Compound & Space group & System & Functional & Result \\
\hline
SiGeC$_{14}$ & Imm2, #44 & ε$_{biax}$ = +1.5% in the (001) plane & GGA-PBE & maximum first-shell C–neighbour separation r$_{max}$ 1.812 Å; out-of-plane strain ε$_{⊥}$ for the (001) orientation -0.525 % \\
FeC2N2S2 & P-1 & - & rVV10 & maximum first-shell C–neighbour separation r$_{max}$ 1.176 Å \\
Ti$_{4}$CN$_{3}$ & Cmmm, #65 & ε$_{biax}$ = -0.5% in the (100) plane & GGA-PBE & maximum first-shell C–neighbour separation r$_{max}$ 2.121 Å; out-of-plane strain ε$_{⊥}$ for the (100) orientation 0.281 % \\
Y2Re4SiGeC2 & Amm2 & -1.2% biaxial strain in the (001) plane & r2SCAN meta-GGA & maximum first-shell C–neighbour separation r$_{max}$ 1.944 Å; out-of-plane strain ε$_{⊥}$ for the (001) orientation 1.081 % \\
Ge$_{5}$C$_{7}$ & Cm, #8 & under 4 GPa & r2SCAN meta-GGA & maximum first-shell C–neighbour separation r$_{max}$ 2.188 Å; volumetric change -4.016 % \\
TaNb2WC4 & Pmm2 & +4.5% biaxial strain in the (001) plane & GGA-PBEsol & maximum first-shell C–neighbour separation r$_{max}$ 2.315 Å; out-of-plane strain ε$_{⊥}$ for the (001) orientation -2.896 % \\
CaCO3 & Pnma & +1.6% biaxial strain in the (001) plane & r2SCAN meta-GGA & maximum first-shell C–neighbour separation r$_{max}$ 1.296 Å; out-of-plane strain ε$_{⊥}$ for the (001) orientation -2.511 % \\
NbW$_{3}$C$_{2}$N$_{2}$ & Pmm2, #25 & - & r2SCAN meta-GGA & maximum first-shell C–neighbour separation r$_{max}$ 2.245 Å \\
TiTa$_{4}$NbC$_{6}$ & Cm, #8 & -1.5% [010] uniaxial strain & GGA-PBE & maximum first-shell C–neighbour separation r$_{max}$ 2.275 Å; mean strain normal to the load axis 0.357 % \\
Zr5CN4 & C2/m & +3% biaxial strain in the (100) plane & r2SCAN meta-GGA & maximum first-shell C–neighbour separation r$_{max}$ 2.336 Å; out-of-plane strain ε$_{⊥}$ for the (100) orientation -1.774 % \\
HfZrNb$_{3}$CN$_{4}$ & Imm2, #44 & ε$_{biax}$ = -1% in the (001) plane & GGA-PBE & maximum first-shell C–neighbour separation r$_{max}$ 2.267 Å; out-of-plane strain ε$_{⊥}$ for the (001) orientation 1.034 % \\
Ge5SnSiC5 & Pm & +0.5% uniaxial strain along [010] & GGA-PBEsol & maximum first-shell C–neighbour separation r$_{max}$ 2.098 Å; mean strain normal to the load axis -0.074 % \\